First-principles data

HSE run on Ba₄AsP (P4/mmm) finished: density of states N(E) averaged over approximately E_F ± 0.2 eV = 0.479 states/eV per atom, polycrystalline shear modulus in the Voigt-Reuss-Hill approximation = 13.64 GPa, Hill Young's modulus E_H = 35.45 GPa, stiffness matrix element C11 = 46.96 GPa, stiffness matrix element C12 = 29.13 GPa, stiffness matrix element C13 = 12.41 GPa
HSE run on In₂AlMg (I4̄m2), (001) plane strained biaxially by -1.5% finished: density of states N(E) averaged over approximately E_F ± 0.2 eV = 0.352 states/eV per atom, average v_F = 13.77 10⁵ m/s, avg. in-plane stress (+ = tension) = -1.447 GPa
HSE12s run on MoPt2Co (P4/mmm) finished: density of states N(E) averaged over approximately E_F ± 0.2 eV = 0.322 states/eV per atom, spin polarization near E_F = -2.48 %, largest atomic spin magnetic moment = 2.615 μB
vdW-DF2 run on Cu3Al5 (P2/m) finished: density of states N(E) averaged over approximately E_F ± 0.2 eV = 0.302 states/eV per atom
WC run on AuBaSi₃ (I4mm) finished: density of states N(E) averaged over approximately E_F ± 0.2 eV = 0.251 states/eV per atom
r²SCAN run on Y₂B (R3̄m), using the Y₂C cell parameters finished: density of states N(E) averaged over approximately E_F ± 0.2 eV = 1.602 states/eV per atom, average v_F = 1.940 10⁵ m/s
MS0 run on PtCaSiGe₂ (I4mm) finished: density of states N(E) averaged over approximately E_F ± 0.2 eV = 0.316 states/eV per atom
HSE run on Si₂GeSn (P3m1), -3% biaxial (101̄0) strain at constant perpendicular cell length finished: density of states N(E) averaged over approximately E_F ± 0.2 eV = 0.057 states/eV per atom